Simulation summary

Calculations on the gas-phase dissociative electron attachment e⁻ + SiH3Et → SiH3⁻ + C2H5 with PBE0-D3(BJ)//ωB97X-D3(BJ) (remark: not checked against measurements) yield a thermochemical reaction threshold ΔE(0 K) of 2.11 eV.
Calculations on an isolated neutral Na–W atom pair (lowest-energy electronic solution found, vs. two non-interacting atoms) with scalar-relativistic r²SCAN (remark: not checked against measurements; lacks spin-orbit coupling, which matters here) yield an interaction energy ΔE_int at 2.6 Å of -0.647 eV.
Calculations on W_5 cluster on hydroxylated α-Al₂O₃(0001) with 15.3 bridging OH groups per nm² (most stable configuration found, no reaction with the surface) with DFT (PBEsol) (remark: the same calculation in r2SCAN+rVV10 missed its lab check; may include a change of the surface itself; rests on an intact structure that is metastable against reacting with the surface) yield a detachment energy of one atom to an isolated adatom of 6.31 eV.
With r²SCAN + a Boltzmann size-effect model, we obtain for magnesium [I4/mmm] ((111) single crystal, transport along [10-1], fully diffuse surface scattering (p = 0)) (remark: not checked against measurements; in this method it relaxed into a higher symmetry; the lattice has imaginary phonons at 295 K in one or more functionals) a ρ(295 K) of a square wire, w = h = 5 nm of 19.0 μΩ-cm, a ρ(295 K) of a square wire, w = h = 10 nm of 11.2 μΩ-cm and a ρ(295 K) of a square wire, w = h = 20 nm of 7.17 μΩ-cm.
With HSE06-D3(BJ)//r²SCAN+rVV10, we obtain for the reaction [C4H7O2]* + MoCl5 → Cl* + [C4H7O2]MoCl4 at a full inhibitor layer of butanoic acid (bound by nPrCOOH + NH2* → C4H7O2* + NH3; 4.3 per nm²) on a-Si₃N₄ with 4.3 NH₂/nm² and 4.3 NH/nm² (simulation cell cross-section 1.16 nm²) (remark: not checked against measurements; a structure isn't fully relaxed; from a constrained structure, not a true saddle; its edge-sharing tetrahedra may be unusually reactive; one patch of a glass that a learned potential made; other bonds change too; the slab has a lower form) a TS energy relative to separated reactants of 3.70 eV.
With HSE06 hybrid DFT, we obtain for the vacancy-hydrogen pair (V_In–Hᵢ) in CuAu-I ordered As₂GaIn (atomically ordered alloy, global-minimum geometry for each charge state q) (remark: not checked against measurements) an acceptor ionization energy (1-/0) of 0.06 eV, a shift per unit pressure of the (0/-1) defect level measured from the valence band edge, E_T − E_V of 26 meV/GPa and a d[E_C − ε(0/-1)]/dP of 77 meV/GPa.
With HSE06 on r²SCAN geometries, we obtain for tungsten diffusion by exchange with a vacancy in titanium nitride [Fm-3m] (substituting for Ti, as a complex with a vacant Ti site) (remark: not checked against measurements; a hybrid on so coarse a k-mesh is unreliable in a metal; activation energies built on it missed their lab check) a 3D migration barrier of 4.39 eV and a peak energy of the highest impurity–vacancy exchange step, measured from the most strongly bound impurity–vacancy pair of 4.39 eV.
With HSE06-D3(BJ)//r²SCAN+rVV10, we obtain for the reaction Si2H6(g) + Cl* → SiH3* + SiH3Cl(g) (exchange with a surface group; the two bonds swap partners) at a surface Ge atom next to Ge on Si(001)-(2×1)-Cl surface (periodic surface cell, 2.36 nm²) (remark: not checked against measurements; includes a rearrangement after desorption) a max(E_j − E_i) over all states i and later states j of the reaction path, including the desorbed state of 2.08 eV.
Calculations on flake-C10 adsorbed on Rh(211) (flake-C10: two fused rings of six bare carbon atoms) with rev-vdW-DF2 (remark: this method missed its lab check) yield a ΔE_form (ref. CH₄(g) and H₂(g)) of 16.03 eV.
Calculations on a gain peak (mostly the Si-H stretch of SiH3 bonded to C; the higher in wavenumber of 2 such) in the infrared difference spectrum (after less before, reacting groups only, field normal to the surface, 20 cm-1 line width) of the step SiH4(g) → SiH3* + H* (at two bonded surface atoms (bare Si and bare C)) on 4H-SiC(11-20) covered with hydrogen except at the reacting site (supercell cross-section 1.1 nm²) with r²SCAN+rVV10 (remark: not checked against measurements; the product may have lower forms) yield an IR intensity gain per cell, expressed as a single line of equal peak height of 14 km/mol.
With r2SCAN meta-GGA, we obtain for bismuth on a zirconium site at an I2-type (0001) stacking fault in zirconium [P6₃/mmc] a nearest-neighbor distance of Bi on the site nearest the fault plane of 3.194 angstrom, a nearest-neighbor distance of Bi far from the fault of 3.194 angstrom and a relaxation volume far from the fault of -0.5 Å^3.
With DFT-LDA, we obtain for wurtzite-type GaN with calcium substituted on 25% and silicon on 25% of the cation sites (unstressed, one Ga₂₄Ca₁₂Si₁₂N₄₈ SQS, +P to −P along the lowest unconstrained path located, 48 f.u. switched) (remark: not checked against measurements) a polarization reversal barrier of 58.7 meV per formula unit.
Calculations on polar o-Hf₀.₅Zr₀.₅O₂ co-doped on the cation sublattice with Al (3.12%) and Ta (3.12%) (σ = 0, Hf₁₅Zr₁₅AlTaO₆₄ SQS (one configuration), monodomain, direction 1 = longest axis, direction 3 = +P defined from the fluorite structure) with HSE06 hybrid DFT (remark: not checked against measurements) yield an e33 of -1.49 C m⁻², an e31 of -2.42 C m⁻², an e32 of -1.70 C m⁻², an e15 of -0.42 C m⁻² and an e24 of 0.63 C m⁻².
With r²SCAN+rVV10//rev-vdW-DF2, we obtain for CCCHCC* → CCCCC* + H* on Al/Co-terminated CoAl(110) (remark: the same calculation in rev-vdW-DF2 missed its lab check; the slab's lower magnetic state isn't used) an activation energy from the adsorbed reactant of 1.73 eV.
Calculations on adsorbed H₂Se on bare Ru(0001) (coverage 0.99 per nm², reacted: split into Se (on Ru) and 2 × H (on Ru), 2 Se-H bonds opened) with vdW-DF2 (remark: the same calculation in r2SCAN+rVV10 missed its lab check; other products may be lower) yield an adsorption energy of the reacted state relative to the gas-phase molecule (negative if exothermic) of -3.11 eV.
Calculations on the reaction Al(C2H5)(dmap)* → Al(dmap)* + C2H5* on Al/Ni-terminated NiAl(110) (dmap: 1-dimethylamino-2-propoxide) with optB88-vdW//rev-vdW-DF2 (remark: the same calculation in rev-vdW-DF2 missed its lab check) yield an activation energy from the adsorbed reactant of 1.05 eV.
With r²SCAN+rVV10, we obtain for a Pca2_1 Hf₀.₅Zr₀.₅O₂ (001) slab in vacuum (8 cation layers) (polarization along the c axis, alternating Hf/Zr layers, per 26 Å² surface cell: 2 adsorbed H₂O per side, 1 H⁺ moved from the positive to the negative side) (remark: not checked against measurements) a separation of cation layers 1 and 2 (layer 1 at the face with positive polarization charge) of 2.524 angstrom, a separation of cation layers 2 and 3 (layer 1 at the face with positive polarization charge) of 2.518 angstrom, a separation of cation layers 3 and 4 (layer 1 at the face with positive polarization charge) of 2.527 angstrom, a separation of cation layers 4 and 5 (layer 1 at the face with positive polarization charge) of 2.528 angstrom, a separation of cation layers 5 and 6 (layer 1 at the face with positive polarization charge) of 2.527 angstrom and a separation of cation layers 6 and 7 (layer 1 at the face with positive polarization charge) of 2.535 angstrom.
Calculations on tantalum in an interstitial position in 3R-indium monoselenide with r²SCAN+rVV10 (remark: the spin is unsure; a lower state may be missing) yield a number of unpaired electrons per defect of charge +3 of 2, a number of unpaired electrons per defect of charge +2 of 3, a number of unpaired electrons per defect of charge +1 of 2, a number of unpaired electrons per defect of charge -1 of 0.0, a Ta site-projected magnetic moment inside the PAW augmentation sphere, defect charge +3 of 1.26 Bohr magnetons and a Ta site-projected magnetic moment inside the PAW augmentation sphere, defect charge +2 of 1.70 Bohr magnetons.
Calculations on the reaction Al(CH3CH(CH3)O)(N(CH3)2)* → Al(N(CH3)2)* + CH3CH(CH3)O* on Al-terminated γ-TiAl(110) with rev-vdW-DF2 (remark: this method missed its lab check) yield an activation energy from the adsorbed reactant of 0.85 eV.
Calculations on the reaction Ru(chd)(CO)3(g) + SiH3CH3(g) → RuSi(s) + chd(g) + 1/6 C6H6(g) + 3 CO(g) + 5/2 H2(g) (chd: 1,3-cyclohexadiene) with optB88-vdW//rev-vdW-DF2 (remark: this method missed its lab check, putting depositions too far uphill) yield a ΔE_elec of reaction of 2.36 eV, a Gibbs reaction energy at 200 °C, all gases at 1 bar each of -0.93 eV, a Gibbs reaction energy at 300 °C, all gases at 1 bar each of -1.53 eV and a Gibbs reaction energy at 400 °C, all gases at 1 bar each of -2.13 eV.
Calculations on an O atom (bonded to 3 In and 1 Ga; 3.41 Å from the defect) at an O vacancy holding one H (charge -1; as H on metal; the missing O was bonded to 3 In and 1 Zn; nearest metals Ga at 1.6 Å, In at 1.7 Å, In at 2.4 Å, Zn at 3.0 Å and In at 3.6 Å) in amorphous phase of In-Ga-Zn-O with 2:1:1 cation stoichiometry with r2SCAN meta-GGA (remark: such values missed their lab check; a learned potential made the glass; metals trap two of the electrons, and in HSE06 such forms are almost never as stable as charge +1) yield an oxygen-17 quadrupolar coupling C_Q of 1.83 MHz and a quadrupole asymmetry parameter η of 0.46.
With r2SCAN meta-GGA, we obtain for W at the coincidence interface of Rh(111) with Ti-terminated TiN(111) (most stable site, one solute atom per 1.00 nm², matched at 16:13 surface cells, rotated by 13.9°, TiN strained by -0.4% and -0.4%) (remark: an idealized interface, with no sites tried inside the TiN) a nearest Rh neighbour distance from the W solute of 2.64 angstrom, a Bader charge on the W solute atom of 1.15 e, an atomic magnetic moment of the W solute, Hirshfeld partitioning of 0.00 Bohr magnetons and a Voronoi volume V_V of solute W of 13.6 Å^3.
With PBE0-D3(BJ)//ωB97X-D3(BJ), we obtain for the gas-phase dissociative electron attachment e⁻ + GeMe3(SMe) → GeMe3⁻ + SMe (remark: not checked against measurements) a thermochemical reaction threshold ΔE(0 K) of 2.22 eV.
Calculations on substitutional silicon on the gallium site in zincblende gallium arsenide [F-43m] (defects of charge +1 at 1×10²⁰ cm⁻³, 300 K, single-mode relaxation time approximation, no scattering by free electrons or holes) with HSE06 (partly with r²SCAN force constants) + T-matrix and Boltzmann transport (remark: the same calculation in r2SCAN missed its lab check on dopants that give free carriers; the defect's scattering is probably a little low) yield a phonon frequency at 50% thermal conductivity accumulation of 1.6 THz and a mean free path below which phonons carry 50% of the heat of 270 nm.
With r²SCAN+rVV10, we obtain for HfO₂:Zn (Pca2₁, 9.38% cation-site substitution, 4.69% of O sites vacant for charge balance) (σ = 0, Hf₂₉Zn₃O₆₁ SQS (one configuration), monodomain, direction 1 = longest axis, direction 3 = +P defined from the fluorite structure) (remark: not checked against measurements) a d33 of -2.0 pm/V, a d31 of 1.0 pm/V, a d32 of -2.2 pm/V, a d15 of 2.5 pm/V, a d24 of 11.8 pm/V and a film piezoelectric modulus d33,f under substrate clamping, along c of -2.48 pm/V.
With rev-vdW-DF2//r²SCAN+rVV10, we obtain for the reaction Zr* + 4 F* + 3 H(Me2amd)(g) → ZrF(Me2amd)3(g) + 3 HF(g) (Me2amd = N,N'-dimethylacetamidinate) at the added Zr atom (originally bonded to 6 F) on β-ZrF₄(100) with one added ZrF₄ unit (1.54 nm^2 surface supercell) (remark: r2SCAN+rVV10 missed its lab check on which materials etch) an overall reaction energy per atom removed of 2.82 eV.
Calculations on the tetragonal P42/nmc phase of HfO₂ with Gd (3.12% of cation sites) and Sc (3.12% of cation sites), charge-balanced by vacancies on 1.56% of the O sublattice (unstressed, disorder represented by a single Hf₃₀GdScO₆₃ quasirandom cell) with DFT (PBEsol) (remark: the same calculation in r2SCAN+rVV10 missed its lab check; the tetragonal cell is distorted, and is tetragonal only on average) yield a direction-averaged clamped-strain static permittivity of 35.8, a lowest eigenvalue of the clamped static dielectric tensor of 20.8, an intermediate principal static κ at fixed strain of 38.4 and a maximum principal value of the clamped static dielectric tensor (constant strain) of 48.4.
Calculations on a pair of substitutional titanium (replacing iridium) and interstitial carbon atoms in iridium [Fm-3m] (supercell of 108 sites, pair distance 3.39 Å, 3 shared host neighbours, C with 6 neighbouring Ir) with RPBE on rescaled r²SCAN geometries (remark: not checked against measurements; the interaction reaches far, so further shells and periodic images may matter) yield a pair binding energy (positive when binding is favorable) of 0.144 eV.
Calculations on the etch step (*O)3Si(OH) + HCl(g) → (*O)2SiCl(OH) + *OH (HCl breaking the Si-O back bond) on amorphous SiO₂ slab with an areal density of 4.1 OH per nm² (Si site, starting Si-O bonds (Å): 1.59, 1.61, 1.64, 1.65, cell 1.45 nm²) with transition-state theory on r²SCAN+rVV10 (remark: this method missed its lab check on barriers; one patch of a glass that a learned potential made; one site of one small amorphous model; the surface is metastable, as it has a lower form) yield a log10(rate/s⁻¹) per free site, from the gas at 1 Torr and 25 °C of -11.7, a log10(rate/s⁻¹) per free site, from the gas at 1 Torr and 250 °C of -5.8, a log10(rate/s⁻¹) per free site, from the gas at 1 Torr and 600 °C of -2.6, a log10(k/s⁻¹) from the adsorbed state at 25 °C of -9.8, a log10(k/s⁻¹) from the adsorbed state at 250 °C of -0.4 and a log10(k/s⁻¹) from the adsorbed state at 600 °C of 4.6.
Calculations on a single Pt adatom on Cu(111) with DFT (PBEsol) (remark: the same calculation in r2SCAN+rVV10 missed its lab check on metal adatoms) yield an adatom binding energy relative to the free atom (negative = bound) of -4.919 eV.
With scalar-relativistic r²SCAN, we obtain for an isolated neutral Na–Hf atom pair (lab energies for Na on stationary Hf, classical scattering off the repulsive wall of the lowest electronic state found) (remark: not checked against measurements) a nuclear contribution to the stopping cross section at 113 eV of 81.8 eV Å², a nuclear contribution to the stopping cross section at 339 eV of 141 eV Å², a nuclear contribution to the stopping cross section at 1129 eV of 244 eV Å² and a nuclear contribution to the stopping cross section at 3386 eV of 367 eV Å².
Calculations on the reaction [C2H3O2]* + Hf(NEtMe)4 → NEtMe* + [C2H3O2]Hf(NEtMe)3* (Hf(NEtMe)4 = tetrakis(ethylmethylamido)hafnium) at a full inhibitor layer of acetic acid (bound by AcOH + OH* → C2H3O2* + H2O; 6.7 per nm²), less one molecule per cell, on amorphous HfO₂ with 6.7 OH per 100 Å² of surface (surface cell area 1.19 nm², p = 10 Pa) with transition-state theory on ωB97M-V//r²SCAN+rVV10 (remark: not checked against measurements; an unconfirmed saddle; crowded by its periodic images; one patch of a glass that a learned potential made; with estimated vibrations) yield a log k (base 10, k in s⁻¹) for the surface reaction from the adsorbed state at 250 °C of -5.0.